amorphous InGaZnO4 of low density (5.24 g/cm³), O atom (bonded to 2 In and 2 Zn; 3.64 Å from the defect) at interstitial H (charge -1; as a hydroxyl; nearest metals Ga at 2.6 Å, In at 2.7 Å, In at 2.7 Å, In at 2.9 Å and Zn at 3.0 Å) by r²SCAN (remark: such values missed their lab check; a learned potential made the glass; metals trap two of the electrons, and in HSE06 such forms are almost never as stable as charge +1; includes a lasting rearrangement of the glass) → ¹⁷O quadrupole coupling constant (C_Q) 6.27 MHz, EFG tensor asymmetry 0.44
Al [Fm-3m], (211) surface, 15.5 Å slab, relaxed in the 1×1 cell, cut between atomic planes 0.81 Å apart, for the Al atom 2.41 Å below the outermost atom by r²SCAN → outward displacement from the ideal bulk position -0.06 Å, magnitude of the lateral shift from the unrelaxed bulk position 0.01 Å, partial charge from Bader analysis -0.04 e, minimum Al-Al distance 2.771 Å
FeAl intermetallic [No. 221], anti-phase boundary on the (112) plane, rigid-body shift (1/2)[11-1] by r²SCAN (remark: this method missed its lab check) → planar fault energy 412 mJ/m²
gas-phase addition of SiH4 to MoO2F2 to form Mo(SiH3O)(OH)F2 by transition-state theory with Eckart tunneling on ωB97M-V//ωB97X-D3(BJ) (remark: not checked against measurements; needs a change of spin, so may be far slower; may be far slower at low pressure; a path in another spin may be far faster) → log10 of the HPL rate coefficient (cm³ molecule⁻¹ s⁻¹) on the singlet PES at 100 °C -37.6, log10 of the HPL rate coefficient (cm³ molecule⁻¹ s⁻¹) on the singlet PES at 200 °C -32.6, log10 of the HPL rate coefficient (cm³ molecule⁻¹ s⁻¹) on the singlet PES at 300 °C -29.2, log10 of the HPL rate coefficient (cm³ molecule⁻¹ s⁻¹) on the singlet PES at 400 °C -26.8
the reaction SiH3CH3* → CH3* + SiH3* on Si-terminated NiSi2(111) by optB88-vdW//rev-vdW-DF2 (remark: not checked against measurements) → surface reaction energy ΔE, each adsorbate in its own cell -0.84 eV
Cu(111) (clean surface), reaction [C4H9O3P]H* + Hf(MeCp)2Me(OMe) → [C4H9O3P]Hf(MeCp)2(OMe)* + CH4 (Hf(MeCp)2Me(OMe) = methoxo(methyl)bis(methylcyclopentadienyl)hafnium) at a full inhibitor layer of butylphosphonic acid (bound by BuPO3H2 → PC4H10O3* + ½ H2; 5.4 per nm²), 1.48 nm² surface unit cell by optB88-vdW//r²SCAN+rVV10 (remark: not checked against measurements; from a constrained structure, not a true saddle) → transition-state energy relative to the separated reactants 4.27 eV, ΔE‡ (from the adsorbed state) 5.04 eV
a-Al2O3 slab with 7.2 surface OH per nm², reaction W(CO)6 → W(CO)5* + CO at a full inhibitor layer of (dimethylamino)trimethylsilane (bound by SiMe3(NMe2) + H* → SiC3H9* + C2H7N; 2.7 per nm²), cell footprint 1.11 nm², gas pressure set to 10 Pa by transition-state theory on r²SCAN+rVV10 (remark: not checked against measurements; one patch of a glass that a learned potential made; the slab has a lower form; with estimated vibrations) → Arrhenius activation energy of the surface reaction starting from the adsorbed state at 250 °C 2.86 eV, log10(A / s⁻¹) for the reaction from the adsorbed state at 250 °C 12.1, log10 of the rate constant from the adsorbed state in s⁻¹ at 250 °C -15.4, log10(k_−1/s⁻¹) for the reverse step at 250 °C 9.9, log10 of the reactive sticking coefficient at 250 °C -27.0
gas-phase reaction Si3H8 + HF → SiH(SiH3)2F + H2 by PBE0-D3(BJ) → imaginary frequency of the transition state (absolute value) 1089 cm-1, dTS(F-H), breaking bond 1.252 Å, dTS(Si-H), breaking bond 1.708 Å, TS H-H distance (new bond) 0.940 Å, RTS(Si-F) for bond formation 2.001 Å
a-Ga2O3, one He atom, min.-energy site, 1 cell, d(center–nearest atom) = 2.3 Å in pristine glass, min. contact d(He···O) = 2.38 Å by rev-vdW-DF2 on r²SCAN+rVV10 geometries (remark: not checked against measurements; a learned potential made the glass) → incorporation energy relative to the isolated gas species (negative if bound) 0.28 eV
zinc-blende InSb [F-43m], interstitial Mg, in the growth that favours it most, with chemical potentials relative to the elements of -0.55 eV for Mg by r²SCAN+rVV10 with HSE06 band edges (remark: an unsure finite-size correction; a lower state may be missing; not checked against measurements) → formation energy at the VBM for charge state +2 0.17 eV, ΔHf (EF = E_VBM + Eg/2) 0.53 eV
O2 adsorbed on a freestanding MoS2 monolayer with one S vacancy per 16 top-layer S sites, non-dissociative adsorption, θ = 0.72 nm⁻² by r²SCAN+rVV10 → adsorbate charge state from Bader charge analysis (net charge, electron gain negative) -1.13 e, adsorption-induced vacuum level shift 0.08 eV, magnitude of the net Hirshfeld spin moment on the adsorbate 0.00 Bohr magnetons
OH-terminated SiO2(101) (α-cristobalite, single silanols, 4.9 OH nm⁻²), etch step (*O)SiF3 + CF2(g) → SiF3-CF2-*O (CF2 inserting into the Si-O back bond; once the site has reacted with 2 HF), 1.63 nm² supercell by transition-state theory on rev-vdW-DF2//r²SCAN+rVV10 (remark: r2SCAN+rVV10 missed its lab check on barriers) → log₁₀ of the barrier-crossing rate (s⁻¹ per free site) from the gas phase at 25 °C and 1 Torr -7.4, log₁₀ of the barrier-crossing rate (s⁻¹ per free site) from the gas phase at 250 °C and 1 Torr -4.2, log₁₀ of the barrier-crossing rate (s⁻¹ per free site) from the gas phase at 600 °C and 1 Torr -2.4, log₁₀[k(25 °C)/s⁻¹] for reaction from the adsorbed complex -1.0, log₁₀[k(250 °C)/s⁻¹] for reaction from the adsorbed complex 4.1, log₁₀[k(600 °C)/s⁻¹] for reaction from the adsorbed complex 6.8